Computed values

Within rev-vdW-DF2, the neutral point defect v_S (site 3 of 3) in ordered MoS1.5Se0.5 [P-3m1] (36 atoms per supercell, pure elements as reference) (remark: doubtful: it includes the strain energy of another functional's geometry) is found to have an E_f of 3.4 eV. Within GGA-PBEsol, the neutral point defect P_Br in Zn2PBr [R3m] (28 atoms per supercell, pure elements as reference) is found to have an E_f of 1.1 eV. The neutral point defect Ge_i in 4H-Ge [P63/mmc] (32 atoms per supercell, pure elements as reference) was studied in GGA-PBEsol (remark: doubtful), where its E_f equals 2.4 eV. Within rSCAN, the neutral point defect Se_Ge (site 1 of 2) in a sheet of GeAsSe (24 atoms per supercell, pure elements as reference) (remark: doubtful: it includes the strain energy of another functional's geometry) is found to have an E_f of 2.2 eV. A neutral Li vacancy in α-LiAlO2 [R-3m] (64-atom cell, from the pure elements) was studied in SevenNet-l3i5+D3(BJ) (machine-learned potential), where its E_f equals 4.5 eV. Within WC, a neutral Sn interstitial in Sn2S3Se [Ima2] (24-atom cell, from the pure elements) (remark: doubtful: it includes the strain energy of another functional's geometry) is found to have an E_f of -0.3 eV. Within MACE-MPA-0 (machine-learned potential), the neutral point defect v_W in δ-WN (in the tungsten-rich limit, using a cell of 36 atoms) is found to have an E_f of -0.4 eV. A neutral O vacancy (3-fold site) in monoclinic HfO2 [P21/c] (24-atom cell, O-rich) was studied in MACE-MPA-0 (machine-learned potential), where its E_f equals 6.2 eV. A neutral Ir vacancy in Sr3Ir2O7 [Ccce] (48-atom cell, from the pure elements) was studied in SevenNet-0 (machine-learned potential), where its E_f equals 0.2 eV. The neutral point defect Ge_i in ordered Sn0.5Ge0.5 [P-3m1] (in the germanium-rich limit, using a cell of 36 atoms) was studied in r²SCAN (remark: doubtful: it includes the strain energy of another functional's geometry), where its E_f equals 1.4 eV. Within GGA-PBEsol, the neutral point defect v_H (next to 2 In) in BiInH6 [P4/mmm] (32 atoms per supercell, pure elements as reference) is found to have an E_f of -0.3 eV. The neutral point defect Lu_i in LuScSi2O7 [C2] (33 atoms per supercell, pure elements as reference) was studied in GGA-PBE (remark: doubtful: it includes the strain energy of another functional's geometry), where its E_f equals 4.0 eV. Within r2SCAN+rVV10, a neutral Ge vacancy in GeSiC2 [P-6m2] (36-atom cell, from the pure elements) is found to have an E_f of 7.5 eV. Within GGA-PBEsol, a neutral Al vacancy in wurtzite AlAs [P63mc] (36-atom cell, As-rich) is found to have an E_f of 3.1 eV. The neutral point defect N_P (site 1 of 3) in Al3NP2 [C222] (24 atoms per supercell, pure elements as reference) was studied in AM05 (remark: doubtful: it includes the strain energy of another functional's geometry), where its E_f equals -0.9 eV. Within MACE-MPA-0 (machine-learned potential), a neutral In vacancy in InAs [P3m1] (under +2% of biaxial strain in the (0001) plane, 36-atom cell, In-rich) is found to have an E_f of 2.1 eV.